otherwise H-terminated Si(001)-(2×1), reaction SiH2Cl2(g) → SiH2Cl* + Cl* (dissociative adsorption; SiH2Cl goes to the Sn atom and Cl to the Si atom) at the two atoms of one dimer (bare Si and bare Sn), 2.36 nm² simulation cell by r2SCAN+rVV10 → r(Si-Sn), bond formed, in the product geometry 2.57 Å, r(Cl-Si), bond formed, in the product geometry 2.08 Å